DFT results

Within LDA, Cu₃Au₅In (No. 44) (remark: doubtful: it includes the strain energy of another functional's geometry) is found to have an alloy formation enthalpy from the I4/mmm parent compounds Cu₈In and Au₈In of -6.360 meV per atom.